First-principles data

r2SCAN meta-GGA run on MgCu5(10-10) surface (R32), film 6.5 angstroms in thickness finished: calculated band gap = 0.00 eV
PBEsol+SOC run on Pd2NiAu (R-3m), (10-10) surface, 4.8 Å film finished: calculated band gap = 0.00 eV
HSEsol run on B20 osmium monosilicide finished: calculated band gap = 1.14 eV; vs observed: band gap = 0.34 eV (cubic FeSi type, 300 K)
HSEsol run on MgZrN2, (001)-oriented film, ~11 Å slab cut parallel to {11-20} of the hexagonal parent structure, with Cu occupying the outermost Mg sites finished: calculated band gap = 0.00 eV
SCAN+rVV10 run on VCrPt6 (P4/mmm) finished: calculated band gap = 0.00 eV
r2SCAN meta-GGA run on In2ZrI6 (R-3) finished: calculated band gap = 1.53 eV
LDA+SOC run on Hf2Cu2GeSiBi2 (P-4m2) finished: calculated band gap = 0.00 eV
r2SCAN meta-GGA run on CsLiCu2Br4 (I222) finished: calculated band gap = 2.64 eV